Simulation summary

A neutral Zn vacancy in Mg4Rh5Zn (space group P4/mmm) (40-atom cell, from the pure elements) was studied in hybrid DFT (HSE06) (remark: doubtful: it includes the strain energy of another functional's geometry), where its formation energy E_f equals 3.4 eV.
Within r2SCAN+rVV10, the (11-20) surface of La2PtAl (space group R3m) (6.8 Å film) is found to have a density of states within about 0.2 eV of the Fermi energy of 0.978 states/eV per atom.
AgAlSiTe2Se2 (space group C2) was studied in DFT-LDA (remark: doubtful), where its directionally averaged hole effective mass (harmonic mean) equals 0.772 m_e.
Within DFT (r2SCAN), substitutional Au on the Pd site (site 2 of 3) in As3 Ba2 Pd4 Zn1 (space group No. 115) (1 in 16) is found to have a unit-cell parameter a of 4.536 Å, a lattice parameter c of 10.23 Å, a doped-site bond distance d_avg, averaged over the 4 nearest neighbours of 2.665 Å and an atomic volume change ΔΩ/Ω0 of 0.584 %.
Au2 Mo1 Pd2 (space group No. 164) was studied in BLYP, where its theoretical bandgap energy equals 0.0 eV.
Ni4 Rh5(101) (space group No. 139) (9.9 Å film) was studied in PET-OMat-S (machine-learned potential), where its surface energy γ equals 2.1 J/m^2.
A thin film exposing the (110) face of C3 Hf4 N1 (about 11 Å thick ({100} on the underlying cubic axes), with Ge for the outermost C) was studied in hybrid DFT (HSE06), where its density of states within about 0.2 eV of the Fermi energy equals 0.234 states/eV per atom.
Within BEEF-vdW, Ba2 Mg3 Pt2(110) (space group No. 12) (4.0 Å film) is found to have a WF of 2.5 eV.
Se3 Ta1 Tl1(001) (space group No. 62) (14.7 Å film) was studied in hybrid DFT (HSE06), where its theoretical bandgap energy equals 0.9 eV.
Within DFT (PBEsol), As1 La8 S3 Se4 (space group No. 166) is found to have a density of states within about 0.4 eV of the Fermi energy of 0.513 states/eV per atom.
Substitutional Cl on the C site in Ti2AlC MAX phase (space group No. 194) (1 in 8) was studied in PBEsol+DMFT, where its largest lasting magnetic moment of any d shell in the paramagnetic regime equals 0.129 Bohr magnetons and its largest instantaneous d-electron local moment equals 1.605 Bohr magnetons.
Within MACE-MPA-0 (machine-learned potential), Bi2Sb3GaTe9 (space group Cm) (remark: doubtful: it includes the strain energy of another functional's geometry) is found to have an enthalpy of formation of -0.2 eV per atom.
Ag2 F8 Rh1(100) (space group No. 12) (4.8 Å film) was studied in hybrid DFT (HSE06), where its theoretical bandgap energy equals 0.0 eV.
A neutral missing F atom in Cd1 F6 Rh1 (space group No. 148) (32-atom cell, from the pure elements) was studied in hybrid DFT (HSE06) (remark: doubtful: it includes the strain energy of another functional's geometry), where its formation energy E_f equals 2.9 eV.
Substitutional Ni on the Co site (11-fold site) in Co5 Ge3 Mn1 (space group No. 193) (1 in 20) was studied in DFT (PBEsol) (remark: not the ground state), where its substitutional energy equals -0.2 eV.
Within DFT (PBEsol), Co2Pt7 (space group Fmmm) is found to have a density of states within about 0.4 eV of the Fermi energy of 1.115 states/eV per atom, a spin polarization around the Fermi energy of -36.21 % and a largest on-site spin moment of 2.073 Bohr magnetons.